Simulation summary

Task: estimate the transition-state theory on r²SCAN+rVV10 result for the reaction Si-CH3 + H2S → Si-SH + CH4 of one molecule with one Si-CH3 bond in carbon-doped oxide (SiCOH) with one CH3 for every three Si (amorphous Si₃₀C₁₀O₅₅H₃₀ model) (at a typical Si–C linkage of 1.84 Å, target Si bonded to 3 O and 1 C, leaving C to 3 H and 1 Si, with Si–C–X angles of 107°, 113° and 114°) (remark: not checked against measurements; the glass is a bond-switching model; may be several orders of magnitude too high; no tunnelling or back reaction).
Answer: log₁₀ of the elementary-step rate constant in s⁻¹ once the molecule has reached the bond, at 25 °C -33.8 and base-10 logarithm of the per-bond reaction rate in s⁻¹ under equilibrium with the gas phase (p = 1 bar, T = 25 °C) -34.0

Task: estimate the r²SCAN+rVV10 result for the etch step SF4(g) → F (on 1 Mg) + SF3 (on 2 Mg and 1 O), with the surface's Mg-O parted (SF4 breaking its S-F bond) on clean MgO(100) surface (A_cell = 1.41 nm²) (remark: not checked against measurements; the adsorbed state is a chemically bound adduct; the path starts from an adduct).
Answer: reactant adsorption energy (negative if bound) -1.48 eV